Simulation summary

## AgInTe2 (space group R3m)
GGA-PBE results
density of states within about 0.2 eV of the Fermi level: 0.193 states/eV per atom
mean Fermi velocity: 3.090 10⁵ m/s

## trigonal ordered Ge0.625Si0.375 (space group P3m1), neutral Si vacancy (site 1 of 3), in the germanium-rich limit, using a cell of 32 atoms
GGA-PBEsol results
remark: doubtful
formation energy: 2.2 eV

## rhombohedral Li2HCl (space group R-3m)
PW91 results
electron effective mass: 0.47 electron masses

## Ba2SrPbO (space group P4/mmm)
MACE-MPA-0 (machine-learned potential) results
shear modulus (Hill average): 23.81 GPa
Young's modulus (Hill average): 58.96 GPa
highest zone-centre vibration of the computed cell: 152.9 cm⁻¹
Poisson's ratio (Hill average): 0.238
longitudinal speed of sound in a polycrystal: 3.385 km/s
transverse speed of sound in a polycrystal: 1.984 km/s